Calculations on tetragonal AsAu2O8P (space group P-4) with HSE06+BSE yield a binding energy of the first direct exciton of 1.583 eV and a first bright exciton energy E_X of 2.077 eV.